{"formula": "Mg2CdO3", "sg": "Immm", "case": "-3% biaxial strain in the (001) plane", "xc": "optB88-vdW", "average electron effective mass [m0]": 0.27}
{"formula": "Bi5Sb3S12", "sg": "Pm", "xc": "r2SCAN", "hole effective mass (harmonic mean over directions) [m0]": 2.300}
{"formula": "FePdCo2", "sg": "I4/mmm", "case": "biaxially strained by +2.4% in the (001) plane, cell otherwise fixed", "xc": "WC", "magnetic moment [μB/atom]": 1.65}
{"formula": "Cu2PdSn", "sg": "Fm-3m", "xc": "rSCAN", "average DOS within approximately ±0.2 eV of the Fermi level [states/eV per atom]": 0.309, "⟨v_F⟩ [10⁵ m/s]": 10.45}
{"formula": "Pb2HfTiO6", "sg": "P4mm", "xc": "PBEsol", "ρ [g cm⁻³]": 9.279, "⟨d_NN⟩ [Å]": 2.070, "unit cell dimension a [Å]": 3.998}
{"formula": "PdCoB2", "sg": "P21/m", "xc": "PBE", "formation energy per atom [eV per atom]": -0.13}
{"formula": "NaLiGe2", "sg": "C2/c", "xc": "PBE", "ρ [g cm⁻³]": 2.705, "⟨d_NN⟩ [Å]": 2.579, "unit cell dimension a [Å]": 7.864, "unit cell dimension b [Å]": 6.679, "unit cell dimension c [Å]": 8.746, "cell angle beta (conventional cell) [deg]": 110.5}
{"formula": "InGaS2", "case": "2D form", "xc": "r2SCAN", "remark": "doubtful", "hole effective mass (harmonic mean over directions) [m0]": 3.535}
{"formula": "Nb2SSe3", "sg": "P3m1", "xc": "LDA", "average DOS within approximately ±0.2 eV of the Fermi level [states/eV per atom]": 0.920}
{"formula": "CuInTe2 (copper indium telluride)", "sg": "I-42d", "observed": "a = 6.17 Å (298 K), density 6.1 g/cm³ (chalcopyrite)", "xc": "PBEsol", "unit cell dimension a [Å]": 6.182, "unit cell dimension c [Å]": 12.39, "ρ [g cm⁻³]": 6.079, "⟨d_NN⟩ [Å]": 2.620, "shortest In nearest-neighbour distance [Å]": 2.817, "longest In–X distance (X = first-shell neighbor) [Å]": 2.817}
{"formula": "Mg2GeO2S2", "sg": "Cm", "xc": "MACE-MPA-0 (machine-learned potential)", "formation energy per atom [eV per atom]": -1.56}
{"formula": "Al2SSe2", "sg": "P3m1", "case": "at 3 gigapascals", "xc": "B3PW91", "calculated band gap [eV]": 1.31}
{"formula": "B11 ZrAg", "sg": "P4/nmm", "xc": "PBE", "lowest zone-center optical phonon frequency (negative if imaginary) [1/cm]": 120.7}
{"formula": "W3MoSe4Te4", "sg": "Pmm2", "case": "-3% strain along [001], no Poisson relaxation", "xc": "PBE+D3(BJ)", "⟨d_NN⟩ [Å]": 2.577, "shortest W nearest-neighbour distance [Å]": 2.514, "longest W–X distance (X = first-shell neighbor) [Å]": 2.705}
{"formula": "HfNbTi2Si4", "sg": "Pmmm", "case": "+1.6% isotropic strain within the (100) plane", "xc": "PBE", "calculated band gap [eV]": 0.00}
{"formula": "Rb3NbSe4", "sg": "I-42m", "xc": "PBEsol", "cell volume per atom [Å^3/atom]": 45.5}
{"formula": "Pa3Sb4", "sg": "I-43d", "case": "+1% strain along [110], no Poisson relaxation", "xc": "r2SCAN", "⟨d_NN⟩ [Å]": 3.125, "shortest Sb nearest-neighbour distance [Å]": 3.122, "longest Sb–X distance (X = first-shell neighbor) [Å]": 3.466}
{"formula": "PbSe (lead selenide)", "case": "2D form", "xc": "RPBE", "electron affinity [eV]": 3.08}
{"formula": "Cd3SSeTe", "sg": "P3m1", "xc": "SevenNet-0 (machine-learned potential)", "elastic stiffness c44 [GPa]": 10.20, "isotropic Poisson ratio (VRH)": 0.370, "longitudinal acoustic velocity (polycrystalline average) [km s⁻¹]": 3.296, "transverse acoustic velocity v_T in polycrystalline form [km s⁻¹]": 1.499, "θ_D from the mean sound velocity [K]": 160.8}
{"formula": "CaMgF4", "sg": "Cmmm", "case": "+3.6% uniaxial strain along [100]", "xc": "PBE", "longest Ca–X distance (X = first-shell neighbor) [Å]": 2.285, "mean lateral strain ε_lat [%]": -0.809}
{"formula": "Ti2Fe12P7", "sg": "P-6", "xc": "PBE", "formation energy per atom [eV per atom]": -0.69}
{"formula": "Co2AuCu3Sn6", "sg": "P312", "case": "under uniaxial strain of +3.6% in the [11-20] direction", "xc": "MACE-MPA-0 (machine-learned potential)", "strain energy E_s [meV per atom]": 5.389, "uniaxial stress (tension positive) [GPa]": 2.479}
{"formula": "Ba2YCu3O8", "sg": "P4/mmm", "case": "at 8 gigapascals", "xc": "AM05", "average DOS within approximately ±0.4 eV of the Fermi level [states/eV per atom]": 0.480}
{"formula": "Al2SeS", "case": "2D form, biaxially strained in plane by +3%", "xc": "HSE06", "electron affinity [eV]": 3.78}
{"formula": "WReSe4", "sg": "P21/m", "case": "at 4 GPa", "xc": "PBE+D3(BJ)", "unit cell dimension a [Å]": 5.837, "unit cell dimension b [Å]": 3.242, "unit cell dimension c [Å]": 12.10, "ρ [g cm⁻³]": 10.02, "⟨d_NN⟩ [Å]": 2.510, "shortest W nearest-neighbour distance [Å]": 2.508}
{"formula": "normal spinel magnesium gallate", "case": "+1% isotropic strain within the (001) plane", "xc": "PBE", "strain energy E_s [meV per atom]": 1.174, "direction-averaged in-plane stress σ_ip (positive for tension) [GPa]": 1.857}
{"formula": "Hf2CN", "sg": "C2", "case": "+0.75% isotropic strain within the (001) plane", "xc": "LDA", "calculated band gap [eV]": 0.00}
{"formula": "Pt8Ga2Te", "sg": "P4/mmm", "xc": "LDA", "average DOS within approximately ±0.4 eV of the Fermi level [states/eV per atom]": 0.444}
{"formula": "KCuTiN2", "sg": "P-4m2", "xc": "PBE0", "calculated band gap [eV]": 2.76}
{"formula": "Ga4Al3P7", "sg": "R3m", "case": "+2% isotropic strain within the (0001) plane", "xc": "PBE", "strain energy E_s [meV per atom]": 8.911, "direction-averaged in-plane stress σ_ip (positive for tension) [GPa]": 3.421}
{"formula": "CsLaNb2O7", "sg": "P4/mmm", "xc": "r²SCAN+rVV10", "remark": "doubtful: it includes the strain energy of another functional's geometry", "formation energy per atom [eV per atom]": -3.08}
{"formula": "InLi2F3", "sg": "Immm", "case": "at 4.5 gigapascals", "xc": "PET-OMAD-S+D3(BJ) (machine-learned potential)", "cell volume per atom [Å^3/atom]": 11.1}